Simulation summary

crystal, space group, case, functional, energy of substitution [eV]
Sn6Mn6Sc, #191, "Sb dopant on a Sn site (Sb(Sn)) (site 3 of 3), 1 in 18", PET-OMat-S (machine-learned potential), -0.2